Simulation summary

We ran DFT-r2SCAN on NaAc4AuO8 (Cmmm) and found that its energy offset between the first and second valence bands is 0.04 eV.

We ran r2SCAN+rVV10 on C21H23NO5S (P1) and found that its energy offset between the first and second valence bands is 0.04 eV.

When K3SiF7 (P4/mbm) is calculated with DFT-r2SCAN, the energy offset between the first and second valence bands is 0.00 eV.

When C7H10NO5P (P-1) is calculated with r2SCAN+rVV10, the energy offset between the first and second valence bands is 0.13 eV.

We ran DFT-r2SCAN on BaHg(SeO3)2 (R-3) and found that its energy offset between the first and second valence bands is 0.20 eV.

When RaSr2(PO4)2 (R-3m) is calculated with DFT-r2SCAN, the energy offset between the first and second valence bands is 0.15 eV.

We ran DFT-r2SCAN on SrIn2Si2O8 (P21/c) and found that its energy offset between the first and second valence bands is 0.00 eV.

We ran r2SCAN+rVV10 on C2H3N (Cmc2_1) and found that its energy offset between the first and second valence bands is 0.02 eV.

When C11H16ClN3O6S2 (P-1) is calculated with r2SCAN+rVV10, the energy offset between the first and second valence bands is 0.05 eV.

When SmDyCF2 (P3m1) is calculated with DFT-r2SCAN, the energy offset between the first and second valence bands is 0.00 eV.

When C12H10N2O4S (P-1) is calculated with r2SCAN+rVV10, the energy offset between the first and second valence bands is 0.40 eV.

When CsHgTaCl6 (P312) is calculated with r2SCAN+rVV10, the energy offset between the first and second valence bands is 1.54 eV.